At the DFT (r2SCAN) level, the 11 O atoms (those within 4 Å of the defect) at an O vacancy (charge +2; the missing O was bonded to 3 Ga; nearest metals Ga at 1.6 Å, Ga at 2.0 Å, Ga at 2.1 Å, In at 2.9 Å and Ga at 3.6 Å) in indium gallium oxide (amorphous, 1 In per 5 Ga) (remark: not checked against measurements; a learned potential made the glass; without the cell's charged background, about 0.2 eV higher per unit of positive charge) shows an initial-state contribution to the mean oxygen 1s binding-energy shift from the same atoms in the absence of the defect of 0.36 eV. According to DFT (r2SCAN), the 15 O atoms (those within 4 Å of the defect) at an O vacancy holding one H (charge -1; as H on metal; the missing O was bonded to 3 In; nearest metals In at 1.7 Å, In at 1.8 Å, In at 2.2 Å, Zn at 3.1 Å and In at 3.2 Å) in am-InGaZnO₄ (remark: not checked against measurements; a learned potential made the glass; it may ionize in a larger cell; metals trap two of the electrons, and in HSE06 such forms are almost never as stable as charge +1; without the cell's charged background, about 0.2 eV higher per unit of positive charge) has an initial-state contribution to the mean oxygen 1s binding-energy shift from the same atoms in the absence of the defect of -0.15 eV. At the DFT (r2SCAN) level, the 13 O atoms (those within 4 Å of the defect) at an O vacancy holding one H (charge +1; as H on metal; the missing O was bonded to 3 Ga; nearest metals Ga at 1.9 Å, Ga at 1.9 Å, Ga at 2.2 Å, Ga at 3.2 Å and Ga at 3.4 Å) in am-Ga₂O₃ (remark: not checked against measurements; a learned potential made the glass; without the cell's charged background, about 0.2 eV higher per unit of positive charge) shows an initial-state contribution to the mean oxygen 1s binding-energy shift from the same atoms in the absence of the defect of 0.22 eV. According to DFT (r2SCAN), the 12 O atoms (those within 4 Å of the defect) at interstitial H (charge -1; as H on metal; nearest metals Zn at 1.8 Å, In at 2.0 Å, In at 2.1 Å, Zn at 2.9 Å and Zn at 2.9 Å) in indium zinc oxide (amorphous, 1 In per 2 Zn) (remark: not checked against measurements; a learned potential made the glass; usually not the lowest form at this charge; includes a lasting rearrangement of the glass; without the cell's charged background, about 0.2 eV higher per unit of positive charge) has an initial-state contribution to the mean oxygen 1s binding-energy shift from the same atoms in the absence of the defect of -0.02 eV. According to DFT (r2SCAN), the 11 O atoms (those within 4 Å of the defect) at an O vacancy (charge +2; the missing O was bonded to 4 In; nearest metals In at 2.2 Å, In at 2.5 Å, In at 2.6 Å, In at 2.7 Å and In at 3.1 Å) in amorphous In-Ga-Zn oxide (In:Ga:Zn = 3:1:1) (remark: not checked against measurements; a learned potential made the glass; without the cell's charged background, about 0.2 eV higher per unit of positive charge) has an initial-state contribution to the mean oxygen 1s binding-energy shift from the same atoms in the absence of the defect of 0.19 eV. At the DFT (r2SCAN) level, the 11 O atoms (those within 4 Å of the defect) at an O vacancy (charge +2; the missing O was bonded to 4 Zn; nearest metals Zn at 1.9 Å, Zn at 2.1 Å, Zn at 2.4 Å, Zn at 3.0 Å and Zn at 3.3 Å) in gallium zinc oxide (amorphous, 1 Ga per 2 Zn) (remark: not checked against measurements; a learned potential made the glass; without the cell's charged background, about 0.2 eV higher per unit of positive charge) shows an initial-state contribution to the mean oxygen 1s binding-energy shift from the same atoms in the absence of the defect of 0.00 eV. At the DFT (r2SCAN) level, the 10 O atoms (those within 4 Å of the defect) at an O vacancy (charge 0; the missing O was bonded to 3 In; nearest metals In at 1.8 Å, In at 2.0 Å, In at 2.6 Å, In at 3.5 Å and In at 3.8 Å) in amorphous In2O3 (remark: not checked against measurements; a learned potential made the glass; the structure isn't a minimum in HSE06) shows an initial-state contribution to the mean oxygen 1s binding-energy shift from the same atoms in the absence of the defect of 0.09 eV. At the DFT (r2SCAN) level, the 12 O atoms (those within 4 Å of the defect) at an O vacancy (charge 0; the missing O was bonded to 3 Ga; nearest metals Ga at 1.5 Å, Ga at 1.5 Å, Ga at 2.0 Å, Ga at 3.2 Å and Zn at 3.3 Å) in gallium zinc oxide (amorphous, 5 Ga per 1 Zn) (remark: not checked against measurements; a learned potential made the glass) shows an initial-state contribution to the mean oxygen 1s binding-energy shift from the same atoms in the absence of the defect of -0.27 eV.